{"compound": "CCHC on Ru(10-15)", "method": "rev-vdW-DF2", "remark": "this method missed its lab check", "formation energy relative to CH4(g) and H2(g) [eV]": 3.07}